DFT results

formula; system; method; remark; result
substrate-free ZrO2 film with a thickness of 8 cation layers, cut parallel to the (011) plane of the polar Pca21 crystal; polar axis [001], substitutions of 2 Cl for one O, 1 per side per 38 Å², surfaces named by the polarization before relaxation; one-shot HSE06 on r2SCAN+rVV10 orbitals and geometries; "not checked against measurements; the film left that phase as it relaxed, and what it became depends on the search"; "excess energy per surface area (mean of both faces, relative to the crystal and free HCl and H2O at 0 K) 0.542 J/m²; energy relative to the bulk monoclinic (P21/c) phase and free HCl and H2O at 0 K 222.3 meV per cation"
isolated slab with 3 metal-atom layers built from bulk P42/nmc HfO2 in the (101) orientation; orientation given for a 3.6 × 3.6 × 5.2 Å bulk cell, uncapped film at its equilibrium in-plane lattice constants, areas referred to the as-cut film; one-shot HSE06 on r2SCAN+rVV10 orbitals and geometries; "not checked against measurements; the film left that phase as it relaxed, and what it became depends on the search"; "excess energy per surface area (mean of both faces, relative to the crystal) 0.928 J/m²; energy relative to the bulk monoclinic (P21/c) phase 587.1 meV per cation"